First-principles data

compound; case; functional; remark; result
GaSb (F-43m) with 6.25% of the Ga atoms replaced by Zn (1.1×10²¹ cm⁻³); periodic array of neutral dopants, at the undoped r2SCAN+rVV10 lattice, no spin-orbit coupling; HSE06 on r2SCAN geometries; not checked against measurements; valence band maximum relative to the Fermi level in the undoped crystal with the same hole density and a uniform neutralising background 0.388 eV
AlSb:Cd (F-43m, N_Cd = 5.4×10²⁰ cm⁻³, 3.12% of Al sites); periodic array of neutral dopants, at the undoped r2SCAN+rVV10 lattice, no spin-orbit coupling; LAK on r2SCAN geometries; not checked against measurements; "rigid-band E_V − E_F of the undoped host at the same hole density 0.180 eV; DOS at the Fermi level in the rigid-band approximation (undoped host, same hole density) 4.5e+21 per eV per cm³"
SiGe (F-43m) with 6.25% of the Ge atoms replaced by Cd (1.5×10²¹ cm⁻³); ordered alloy, periodic array of neutral dopants, at the undoped r2SCAN lattice, no spin-orbit coupling; TASK on r2SCAN geometries; not checked against measurements; valence band maximum relative to the Fermi level in the undoped crystal with the same hole density and a uniform neutralising background 0.739 eV
P-4m2 phase of GaAlAs2 in which cadmium substitutes for 12.5% of the gallium atoms (1.4×10²¹ dopants per cm³); ordered alloy, periodic array of neutral dopants, at the undoped r2SCAN lattice, no spin-orbit coupling; TASK on r2SCAN geometries; not checked against measurements; "rigid-band E_V − E_F of the undoped host at the same hole density 0.296 eV; DOS at the Fermi level in the rigid-band approximation (undoped host, same hole density) 7.4e+21 per eV per cm³"
GaP:Mg (F-43m, N_Mg = 7.7×10²⁰ cm⁻³, 3.12% of Ga sites); periodic array of neutral dopants, at the undoped r2SCAN lattice, no spin-orbit coupling; HSE06 on r2SCAN geometries; not checked against measurements; "rigid-band E_V − E_F of the undoped host at the same hole density 0.219 eV; DOS at the Fermi level in the rigid-band approximation (undoped host, same hole density) 5.4e+21 per eV per cm³"
AlSb (F-43m) with 6.25% of the Sb atoms replaced by Si (1.1×10²¹ cm⁻³); periodic array of neutral dopants, at the undoped r2SCAN+rVV10 lattice, no spin-orbit coupling; r²SCAN; not checked against measurements; "rigid-band E_V − E_F of the undoped host at the same hole density 0.272 eV; DOS at the Fermi level in the rigid-band approximation (undoped host, same hole density) 6.2e+21 per eV per cm³"
γ-InSe:As (R3m) with 3.12% of Se replaced by As (5.3 × 10^20 cm^-3); bulk layered crystal, periodic array of neutral dopants, site beside 3 In (in its layer's lower half, along z), at the undoped r2SCAN+rVV10 lattice, site symmetry 3m, no spin-orbit coupling; r2SCAN on r2SCAN+rVV10 geometries; "not checked against measurements; another form is close in energy, and other methods may prefer it"; valence band maximum relative to the Fermi level in the undoped crystal with the same hole density and a uniform neutralising background 0.311 eV
InAs (F-43m) with 6.25% of the As atoms replaced by Sn (1.1×10²¹ cm⁻³); periodic array of neutral dopants, at the undoped r2SCAN+rVV10 lattice, no spin-orbit coupling; HSE06 on r2SCAN geometries; not checked against measurements; "penetration of the Fermi level into the valence band 0.236 eV; Fermi level position below the conduction band minimum 0.491 eV"
2H-phase MoS2 (P63/mmc) with 3.12% Ta-for-Mo substitution (dopant concentration 5.8×10²⁰ cm⁻³); bulk layered crystal, periodic array of neutral dopants, at the undoped r2SCAN+rVV10 lattice, no spin-orbit coupling; HSE06 on r2SCAN+rVV10 geometries; not checked against measurements; valence band maximum relative to the Fermi level in the undoped crystal with the same hole density and a uniform neutralising background 0.356 eV
BAs (F-43m) with C on 3.12% of the As sites (1.1×10²¹ cm⁻³); periodic array of neutral dopants, at the undoped r2SCAN lattice, no spin-orbit coupling; TASK on r2SCAN geometries; not checked against measurements; "rigid-band E_V − E_F of the undoped host at the same hole density 0.440 eV; DOS at the Fermi level in the rigid-band approximation (undoped host, same hole density) 4.2e+21 per eV per cm³"
2H-phase MoS2 (P63/mmc) with 1.56% P-for-S substitution (dopant concentration 5.8×10²⁰ cm⁻³); bulk layered crystal, periodic array of neutral dopants, at the undoped r2SCAN+rVV10 lattice, no spin-orbit coupling; HSE06 on r2SCAN+rVV10 geometries; not checked against measurements; "penetration of the Fermi level into the valence band 0.313 eV; Fermi level position below the conduction band minimum 1.693 eV"
GaAs:Sn (F-43m, N_Sn = 6.9×10²⁰ cm⁻³, 3.12% of As sites); periodic array of neutral dopants, at the undoped r2SCAN lattice, no spin-orbit coupling; TASK on r2SCAN geometries; not checked against measurements; "penetration of the Fermi level into the valence band 0.194 eV; Fermi level position below the conduction band minimum 1.547 eV"
InSb (F-43m) with Ge on 6.25% of the Sb sites (9.0×10²⁰ cm⁻³); periodic array of neutral dopants, at the undoped r2SCAN+rVV10 lattice, no spin-orbit coupling; TASK on r2SCAN geometries; not checked against measurements; "penetration of the Fermi level into the valence band 0.314 eV; Fermi level position below the conduction band minimum 0.676 eV"
AlP:C (F-43m, N_C = 7.6×10²⁰ cm⁻³, 3.12% of P sites); periodic array of neutral dopants, at the undoped r2SCAN lattice, no spin-orbit coupling; HSE06 on r2SCAN geometries; not checked against measurements; valence band maximum relative to the Fermi level in the undoped crystal with the same hole density and a uniform neutralising background 0.139 eV
Zn-doped InAlP2 (P-4m2, 6.25% of In sites substituted, 6.8×10²⁰ cm⁻³); ordered alloy, periodic array of neutral dopants, at the undoped r2SCAN lattice, no spin-orbit coupling; r²SCAN; not checked against measurements; valence band maximum relative to the Fermi level in the undoped crystal with the same hole density and a uniform neutralising background 0.211 eV
AlAs:Cd (F-43m, N_Cd = 6.8×10²⁰ cm⁻³, 3.12% of Al sites); periodic array of neutral dopants, at the undoped r2SCAN lattice, no spin-orbit coupling; TASK on r2SCAN geometries; not checked against measurements; "penetration of the Fermi level into the valence band 0.115 eV; Fermi level position below the conduction band minimum 2.467 eV"
Cd-doped GaAlAs2 (P-4m2, 3.12% of Ga sites substituted, 3.4×10²⁰ cm⁻³); ordered alloy, periodic array of neutral dopants, at the undoped r2SCAN lattice, no spin-orbit coupling; LAK on r2SCAN geometries; not checked against measurements; "rigid-band E_V − E_F of the undoped host at the same hole density 0.120 eV; DOS at the Fermi level in the rigid-band approximation (undoped host, same hole density) 4.6e+21 per eV per cm³"
InSb:Be (F-43m, N_Be = 4.5×10²⁰ cm⁻³, 3.12% of In sites); periodic array of neutral dopants, at the undoped r2SCAN+rVV10 lattice, no spin-orbit coupling; HSE06 on r2SCAN geometries; not checked against measurements; "rigid-band E_V − E_F of the undoped host at the same hole density 0.203 eV; DOS at the Fermi level in the rigid-band approximation (undoped host, same hole density) 3.5e+21 per eV per cm³"
GaSb (F-43m) with Ge on 3.12% of the Sb sites (5.5×10²⁰ cm⁻³); periodic array of neutral dopants, at the undoped r2SCAN+rVV10 lattice, no spin-orbit coupling; r²SCAN; not checked against measurements; "penetration of the Fermi level into the valence band 0.251 eV; Fermi level position below the conduction band minimum 0.724 eV"
GaP (F-43m) with 6.25% of the Ga atoms replaced by Zn (1.5×10²¹ cm⁻³); periodic array of neutral dopants, at the undoped r2SCAN lattice, no spin-orbit coupling; TASK on r2SCAN geometries; not checked against measurements; valence band maximum relative to the Fermi level in the undoped crystal with the same hole density and a uniform neutralising background 0.353 eV
AlAs:Ge (F-43m, N_Ge = 6.8×10²⁰ cm⁻³, 3.12% of As sites); periodic array of neutral dopants, at the undoped r2SCAN lattice, no spin-orbit coupling; HSE06 on r2SCAN geometries; not checked against measurements; "rigid-band E_V − E_F of the undoped host at the same hole density 0.150 eV; DOS at the Fermi level in the rigid-band approximation (undoped host, same hole density) 6.7e+21 per eV per cm³"
Mg-doped GaAlAs2 (P-4m2, 3.12% of Ga sites substituted, 3.4×10²⁰ cm⁻³); ordered alloy, periodic array of neutral dopants, at the undoped r2SCAN lattice, no spin-orbit coupling; TASK on r2SCAN geometries; not checked against measurements; "rigid-band E_V − E_F of the undoped host at the same hole density 0.126 eV; DOS at the Fermi level in the rigid-band approximation (undoped host, same hole density) 4.5e+21 per eV per cm³"
InSb (F-43m) with Si on 6.25% of the Sb sites (9.0×10²⁰ cm⁻³); periodic array of neutral dopants, at the undoped r2SCAN+rVV10 lattice, no spin-orbit coupling; r²SCAN; not checked against measurements; "rigid-band E_V − E_F of the undoped host at the same hole density 0.307 eV; DOS at the Fermi level in the rigid-band approximation (undoped host, same hole density) 4.8e+21 per eV per cm³"
ZnTe (F-43m) with 6.25% of the Te atoms replaced by P (1.1×10²¹ cm⁻³); periodic array of neutral dopants, at the undoped r2SCAN+rVV10 lattice, no spin-orbit coupling; LAK on r2SCAN geometries; not checked against measurements; valence band maximum relative to the Fermi level in the undoped crystal with the same hole density and a uniform neutralising background 0.251 eV